Task: estimate the r²SCAN result for Er on Nb's site in ferroelectric LiNbO3 (R3c).
Answer: Bader charge of the Er atom (defect charge 0) 2.22 e and Bader charge of the Er atom (defect charge -2) 2.19 e

Task: estimate the PBEsol (partly with r2SCAN force constants) + T-matrix and Boltzmann transport result for interstitial H in ZnInGaO4 (R3m) (ordered model, charge +1, no free-carrier scattering, 1e20 defects/cm³) (remark: the same calculation in r2SCAN missed its lab check on dopants that give free carriers; the defect's scattering is probably a little low; the real, disordered material conducts heat much less well; rough, as an atom is too loosely held to be harmonic).
Answer: lattice thermal conductivity at 300 K (along c) 12.4 W/(m K)

Task: estimate the CCSD(T)//ωB97X-D3(BJ) result for the gas-phase dissociative electron attachment e⁻ + Si(NMe2)2(OMe) → Si(NMe2)2 + OCH3⁻ (remark: not checked against measurements).
Answer: thermochemical threshold energy at 0 K 1.38 eV

Task: estimate the HSE06 on r2SCAN geometries result for an O atom (bonded to 1 In and 3 Zn; 3.08 Å from the defect) at an O vacancy with one H 3.9 Å away (charge -1; as H on metal; the missing O was bonded to 1 In and 3 Zn; the metals nearest to the vacant site are In at 1.7 Å, Zn at 1.8 Å, In at 2.4 Å, In at 2.5 Å and Zn at 3.2 Å) in amorphous InZnO_x (In/Zn = 1/2) (remark: such values missed their lab check; a learned potential made the glass; it may ionize in a larger cell; metals trap two of the electrons, and in HSE06 such forms are almost never as stable as charge +1; includes a lasting rearrangement of the glass).
Answer: quadrupole coupling C_Q of ¹⁷O 2.44 MHz

Q: What does r²SCAN give for the complex formed by a substitutional nitrogen impurity at the phosphorus site and a substitutional oxygen impurity at the phosphorus site in zincblende indium phosphide (charge -1, C1 but nearly Cs symmetry, local vibrational mode: the 2nd highest of 5)?
A: The isotope shift of the harmonic wavenumber (¹⁵N in place of ¹⁴N at the defect's N) is -14.7 cm-1.

Task: estimate the PBE0-D3(BJ)/SMD//B3LYP-D4 result for the aqueous cleavage of the Si-O bond of Si(OH)2-O in the ring Si(OH)2O(SiH2O)2 (a cluster model of strained SiO2) by two HF (microsolvated by 3 additional H2O, c(preassociated etchant) = 1 mol/L, associative path) (remark: this method missed its lab check).
Answer: Gibbs energy of the reactant complex relative to the separated reactants (25 °C) 21.7 kJ/mol, Gibbs energy of the first transition state relative to the separated reactants (Si-F forms, 25 °C) 55.1 kJ/mol, Gibbs energy of the intermediate relative to the separated reactants (adduct, 25 °C) 42.0 kJ/mol, Gibbs energy of the second transition state relative to the separated reactants (Si-O breaks and 3 H transfers, 25 °C) 49.8 kJ/mol and Gibbs energy of the product complex relative to the separated reactants (25 °C) -2.5 kJ/mol

Task: estimate the harmonic transition-state theory on RPBE//rev-vdW-DF2 result for SiH(CH3)3(a) → Si(CH3)3(a) + H(a) on the Mo(110) surface with a preadsorbed silicon density of 10.7 atoms/nm² (A = 1.12 nm²) (remark: may be too fast, as any rise to the separated fragments isn't counted).
Answer: log10 of the reaction probability per collision from the gas (300 °C) -8.0

Q: What does r²SCAN give for polar orthorhombic (Pca21) Hf0.5Zr0.5O2 with Ca on 3.12% of the cation sites and W on 3.12% of the cation sites (zero stress, one Hf15Zr15CaWO64 SQS supercell, coherent switching path through the t-phase) (remark: the same calculation in r2SCAN+rVV10 missed its lab check; real films switch at far lower fields)?
A: The intrinsic coercive field from the path's steepest slope (forward) is 11.0 MV/cm and the intrinsic coercive field from the path's steepest slope (backward) is 9.5 MV/cm.